{"formula": "amorphous In-Ga-Zn oxide (In:Ga:Zn = 1:3:2)", "case": "O atom (bonded to 3 Ga; 3.74 Å from the defect) at interstitial H (charge -1; as a hydroxyl; nearest metals Ga at 2.4 Å, Zn at 2.6 Å, In at 3.0 Å, Ga at 3.1 Å and Zn at 3.3 Å)", "xc": "LAK on r2SCAN geometries", "remark": "such values missed their lab check; a learned potential made the glass; metals trap two of the electrons, and in HSE06 such forms are almost never as stable as charge +1; includes a lasting rearrangement of the glass", "¹⁷O C_Q [MHz]": 4.97}
{"formula": "reduced-density amorphous InGaZnO4 (ρ = 5.53 g cm⁻³)", "case": "O atom (bonded to 1 In, 1 Ga and 2 Zn; 3.26 Å from the defect) at an O vacancy (charge +2; the missing O was bonded to 3 In; nearest metals In at 2.3 Å, In at 2.4 Å, In at 3.0 Å, Ga at 3.5 Å and In at 3.6 Å)", "xc": "DFT (r2SCAN)", "remark": "such values missed their lab check; a learned potential made the glass; includes a lasting rearrangement of the glass", "¹⁷O C_Q [MHz]": -2.12, "η_Q": 0.51}